Calculated properties

hybrid DFT (HSE06) predicts that a Bi dopant on a Hf site (Bi_Hf) in monoclinic hafnium dioxide (P21/c) (μ_tot(q = 0) = 1 μB, μ_tot(q = -1) = 0 μB) (remark: one charge is never the lowest (negative U)) has a mass-weighted lattice relaxation ΔQ between the 0 and -1 charge states of 1.42 amu^½ Å and a largest atomic displacement between the 0 and -1 charge states of 0.12 Å.

PBEsol + Landauer transport gives the bcc Mo(110) / 4 atomic planes of fcc Rh(111) / bcc Mo(110) junction (bottom layer first, near-coincidence cell with 5, 6 and 5 surface unit cells, strain no more than 2.8%, twist angles between neighbouring crystals' close-packed directions θ_1 = 19°, θ_2 = 19°) (remark: the same calculation in r2SCAN missed its lab check on sharp joins of pure metals; an idealized interface) a RA of 1.64 fΩ m², a ⟨R⟩, average electron reflection probability of 65.6 % and a Landauer conductance divided by cross-sectional area of 0.3999 ×10¹⁵ S/m².